Simulation summary

According to MACE-MPA-0 (machine-learned potential), Ag substituting for Zn in CdZnSeTe (R3m) (1 in 7) has a substitution energy of 0.95 eV. According to optB88-vdW, Cl substituting for S (site 4 of 4) in HfTiS4 (Pc) (1 in 16) (remark: doubtful: it includes the strain energy of another functional's geometry) has a substitution energy of -0.42 eV. At the PBE+D3(BJ) level, Se-site As (As_Se) (site 1 of 3) in Sn4HfS7Se3 (P1, No. 1) (1 of 6 replaced) shows a substitution energy of 1.53 eV. At the DFT (r2SCAN) level, Co-site Ni (Ni_Co) in CoB (Pnma, No. 62) (1 of 16 replaced) (remark: doubtful: it includes the strain energy of another functional's geometry) shows a substitution energy of 0.02 eV. At the DFT-LDA level, Na-site Mg (Mg_Na) in ScNaO2 (R-3m, No. 166) (biaxial ε∥ = +4.5% on (0001), doping level 1/7) (remark: doubtful: it includes the strain energy of another functional's geometry) shows a substitution energy of 1.24 eV. At the PET-OMat-S (machine-learned potential) level, Sn-site In (In_Sn) in Sn2TiSe6 (P-3m1, No. 164) (1 of 8 replaced) (remark: doubtful: it includes the strain energy of another functional's geometry) shows a substitution energy of 0.48 eV. At the PET-MAD-S 1.6+D3(BJ) (machine-learned potential) level, Si-site Ge (Ge_Si) (site 2 of 3) in SnSi3C4 (P3m1, No. 156) (1 of 12 replaced) shows a substitution energy of 1.23 eV. According to DFT (PBEsol), La substituting for Ce in Ce2ZrS6 (P-3m1) (1 in 8) has a substitution energy of 0.00 eV. At the MACE-MPA-0 (machine-learned potential) level, P substituting for Sb (site 1 of 5) in Ga4AlSb5 (Cm) (1 in 15) shows a substitution energy of -0.34 eV. According to DFT (PBEsol), O-site N (N_O) (5-fold site) in IrCaO3 (Cmcm, No. 63) (1 of 18 replaced) (remark: doubtful) has a substitution energy of 2.74 eV. At the DFT (PBEsol) level, O-site P (P_O) (next to 3 Cd and 1 Sn) in inverse spinel SnCd2O4 (Imma, No. 74) (1 of 16 replaced) (remark: doubtful: it includes the strain energy of another functional's geometry) shows a substitution energy of 4.45 eV. According to MACE-MPA-0 (machine-learned potential), B-site N (N_B) (site 1 of 2) in Sc3YB8 (P6/mmm, No. 191) (1 of 16 replaced) has a substitution energy of 1.28 eV. At the DFT (r2SCAN) level, Nb-site W (W_Nb) in NbTaLi2O6 (R3, No. 146) (1 of 4 replaced) (remark: doubtful: it includes the strain energy of another functional's geometry) shows a substitution energy of 3.36 eV. At the PET-OMAD-S (machine-learned potential) level, Sb-site Ge (Ge_Sb) in zinc blende InSb (F-43m, No. 216) (1 of 16 replaced) shows a substitution energy of 0.72 eV. According to PET-OMat-S (machine-learned potential), Sc-site Mn (Mn_Sc) (site 1 of 3) in InSc5N6 (Cmmm, No. 65) (1 of 10 replaced) has a substitution energy of 3.98 eV. At the DFT (PBE) level, Ti-site Hf (Hf_Ti) (next to 3 S and 3 Se) in Ti3SeS2 (P-6m2, No. 187) (1 of 12 replaced) shows a substitution energy of 0.04 eV.